Calculated properties

exit-channel complex of the gas-phase silylation Ta(N(CH3)2)5 + Si2H6 ⟶ Ta(N(CH3)2)4(SiH3) + SiH3N(CH3)2, S = 0 by ωB97X-D3(BJ) → S − S(separated reactants) at 298 K and 1 bar -149.4 J/(mol K), Hirshfeld fragment charge (first reactant) 0.11 e
amorphous In-Ga oxide (In:Ga = 1:5), Ga atom (bonded to 4 O; 3.14 Å from the defect) at an O vacancy holding one H (charge -1; as H on metal; the missing O was bonded to 1 In and 2 Ga; nearest metals Ga at 1.7 Å, In at 1.9 Å, Ga at 2.1 Å, Ga at 3.1 Å and Ga at 3.6 Å) by HSE06 on r2SCAN geometries (remark: such values missed their lab check; a learned potential made the glass; metals trap two of the electrons, and in HSE06 such forms are almost never as stable as charge +1; the sign means little, as η is near 1) → C_Q(⁷¹Ga) -17.8 MHz
α-quartz SiO2, germanium atom occupying a silicon lattice site neighboring the lithium interstitial, lowest-energy configuration for each charge state by HSE06 hybrid DFT (remark: not checked against measurements) → CTL (+1/-1) referenced to the valence band edge, cell volume changed hydrostatically by -1.5% 5.287 eV, CTL (+1/-1) referenced to the valence band edge, cell volume changed hydrostatically by +1.5% 5.195 eV, CTL (+1/-1) referenced to the valence band edge, -2% in-plane biaxial strain on (001) 5.379 eV, CTL (+1/-1) referenced to the valence band edge, +2% in-plane biaxial strain on (001) 5.112 eV, ε(+1/-1) − E_VBM for the lowest-energy orientation under [100] uniaxial stress at -1% strain 5.253 eV, ε(+1/-1) − E_VBM for the lowest-energy orientation under [100] uniaxial stress at +1% strain 5.185 eV
SiH2I adsorbed on Si-terminated tetragonal MoSi2(112) precovered with 14.5 F per nm², 1.24 nm² cell by optB88-vdW//rev-vdW-DF2 (remark: the same calculation in rev-vdW-DF2 missed its lab check on clean surfaces; the surface itself rearranges; the layer rearranges into a higher form than its reference, and a lower one may exist; the layer has a lower arrangement that the search missed; may include a further rebuilding of the surface) → formation energy relative to SiH4(g), HI(g) and H2(g) -0.83 eV, ΔΔE_ads vs. clean surface (positive = weaker binding) 0.94 eV
bare (10-10) β-Si3N4, surface N atom (bonded to 4 Si; 1.9 Å below the adsorbate-free surface's top heavy atom; one of 3 alike) beside intact adsorbed HNMe2, at a coverage of 0.76/nm² by r2SCAN ΔSCF on r2SCAN+rVV10 geometries (remark: its lab check passed, but had no case like this; a bond of the surface opens) → N 1s binding energy (referenced to the vacuum level of the adsorbate-free surface, calibrated to one measured line) 404.12 eV, N 1s relative binding energy (substrate line set to zero) 0.60 eV, initial-state contribution to the N 1s core-level shift relative to the substrate peak 1.04 eV, final-state component of the N 1s CLS (referenced to the substrate line) -0.44 eV
an O vacancy with 2 N in place of 2 O beside it near the interface of amorphous HfO2 on monolayer WS2, 1.1 Å into the amorphous HfO2 from interface 1 by HSE06+D3(BJ) (remark: one site in one model; a metastable level; includes a wider rearrangement of the stack; this method missed its lab check) → (+1/0) charge transition level above the VBM of monolayer WS2 0.46 eV
phosphorus substituting for carbon with added hydrogen close to the interface of SiO2 with the (0001) and (000-1) faces of 4H-SiC, at a depth of 3.8 Å in 4H-SiC, measured from interface 1 between its Si face (0001) and SiO2 by HISS (remark: one site in one model; the passivant doesn't stay bonded at the defect; not checked against measurements) → Eb(H) at constant q = 0 (vs. free H atom, Eb > 0 means bound) 1.86 eV, H binding energy Eb (vs. free atom, positive = bound, EF at the 4H-SiC VBM) 1.65 eV, BE w.r.t. free H atom (positive = bound, midgap EF in 4H-SiC) 0.11 eV, binding energy with respect to free atomic hydrogen for a Fermi level at the 4H-SiC conduction-band edge (positive means favourable) 1.86 eV
bare Ag(111), ordered monolayer of the phosphonic acid C8H19O3P (R-PO(OH)2 → RPO3* + H2, R = octyl), 3.47 molecules per nm², 1 per cell by r2SCAN+rVV10 on rev-vdW-DF2 geometries (remark: this kind of calculation missed its lab check; such changes were mostly too negative) → work function shift ΔΦ on coating 0.32 eV
Ca/Ta co-substituted Pca2₁ Hf0.5Zr0.5O2 (Ca on 3.12% of cation sites, Ta on 6.25% of cation sites), fully relaxed Zr15Hf14Ta2CaO64 supercell, one special quasi-random structure by r2SCAN+rVV10 (remark: not checked against measurements) → a lattice parameter 5.252 Å, b-axis length 5.037 Å, c lattice parameter 5.064 Å
beta-Ga2O3, magnesium atom occupying a gallium lattice site neighboring a magnesium atom occupying a gallium lattice site, charge 0, spin 1, on the Ga site with 4 O at a mean 1.84 Å and the Ga site with 6 O at a mean 2.00 Å, about C1 symmetry, nucleus: O with 3 Ga at 1.86 to 2.00 Å, 2.48 Å from the atom with the most spin by HSE06 hybrid DFT → smallest-magnitude principal value of the ¹⁷O hyperfine tensor -5.12 MHz, ¹⁷O principal hyperfine coupling constant (middle by magnitude) -5.25 MHz, largest-magnitude principal value of the ¹⁷O hyperfine tensor -44.4 MHz, core-polarization contribution to the ¹⁷O isotropic hyperfine coupling constant 11.1 MHz
diamond cubic Si (space group Fd-3m), Bi on Si's site next to Pt on Si's site, charge 0, spin 1/2, about Cs symmetry by r2SCAN on HSE06 geometries (remark: the ground state is unsure) → net unpaired spin on all bismuth atoms combined 0.13 electrons, net unpaired spin on all platinum atoms combined 0.23 electrons, net unpaired spin on all silicon atoms combined 0.64 electrons
an O vacancy with added Cl near the interface of amorphous ZrO2 on amorphous Al2O3, 0.1 Å into the amorphous Al2O3 from interface 1 by r2SCAN meta-GGA (remark: one site in one model; includes a wider rearrangement of the stack; a lower structure may be missing; not checked against measurements) → chlorine binding energy (positive when bound, relative to the free atom) for EF at the top of the valence band of amorphous ZrO2 0.50 eV, energy released on binding a free Cl atom, with the Fermi level at mid-gap of amorphous ZrO2 2.49 eV
zinc-blende CdTe (space group F-43m), Sb on Cd's site, in the growth that favours it most, with chemical potentials relative to the elements of 0 eV for Sb and -0.81 eV for Cd by r2SCAN+rVV10 with HSE06 band edges + a polaron self-interaction correction (remark: not checked against measurements) → E_f(q = 0, EF = E_VBM) 1.55 eV
adsorbate-free rutile-type TiO2(110), reaction Ti(tfac)2* + Htfac(g) → Ti(tfac)3* + H* (on O) (tfac = trifluoroacetylacetonate) at a top Ti atom (originally bonded to 5 O), 1.15 nm² surface cell by rev-vdW-DF2//r2SCAN+rVV10 (remark: not checked against measurements; a state may be metastable; crowded by its periodic images; sensitive to the slab's thickness) → reaction energy of the ligand uptake step -0.52 eV
first intermediate in the aqueous cleavage of the Sn-O bond of Sn(OH)3-OGa(OH)2(H2O) (a cluster model of an oxide of In, Ga, Zn or Sn, such as IGZO or ITO) by H2O2 (keeping its O-O bond), 3 further explicit waters, etchant at 1 mol/L, a path on which the metal first binds the new group; at this point: with the bond whole and a new group other than water on the metal by ωB97M-V/SMD//B3LYP-D4 → Sn-O Wiberg bond order (bond to the leaving group) 0.38, IAO charge on the leaving O -0.83 e
GaP, gallium antisite on the phosphorus site, charge 0, spin 1, about C3v symmetry, nucleus: P with 4 Ga at 2.36 Å, 7.72 Å from the atom with the most spin, mean of 6 alike by r2SCAN on HSE06 geometries (remark: the ground state is unsure; the isotropic part lacks core polarization) → isotropic ³¹P hyperfine coupling constant 11.2 MHz, ³¹P anisotropic hyperfine coupling constant b (A∥ = a + 2b) 3.84 MHz